[DD-RSH-CAM] orthorhombic Sb2Se3 (Pnma), Zr on Sb's site, on the 4c site with 5 Se neighbours at a mean 2.84 Å: closest zirconium–selenium distance, charge state +1 = 2.72 Å, off-centre displacement of the Zr atom at charge +1 = 0.46 Å, closest zirconium–selenium distance, charge state -1 = 2.73 Å, off-centre displacement of the Zr atom at charge -1 = 0.45 Å